According to HSE06 ΔSCF on r2SCAN+rVV10 geometries, a surface Zn atom (bonded to 5 O; 1.2 Å below the adsorbate-free surface's top heavy atom; one of 2 alike) beside the adsorbed product of the step O-H* + O-InMe2* → (O)2InMe* + CH4 (earlier: InMe3 binds at O-H and loses Me as CH4) on hydroxylated wz-ZnO(0001) (5.6 μ-OH nm⁻²) (coverage 0.92 per nm²) (remark: its lab check passed, but had no case like this; the slab has an unscreened polarization field; the slab's own field lowers the top's lines by roughly 0.2 eV against the substrate's; the product may have lower forms) has a Zn 2p3/2 CLS relative to the substrate component of -0.10 eV.